DFT results

- Mn2SbBi (R-3m, #166): DFT-HSE06 (remark: without LO-TO splitting) highest-frequency Γ mode without LO–TO splitting 164 1/cm
- MnCoZn6 (Fm-3m, #225): MACE-MPA-0 (machine-learned potential) (remark: without LO-TO splitting) highest-frequency Γ mode without LO–TO splitting 238 1/cm